Computed values

[DFT (PBEsol)] Sc2InN3 [Immm]: theoretical density = 5.852 g/cm^3, mean nearest-neighbour (NN) spacing = 2.225 Å, lattice constant a = 3.220 Å, lattice parameter b = 4.540 Å, cell length c = 9.579 Å, mean In-site bond distance (CN = 6) = 2.310 Å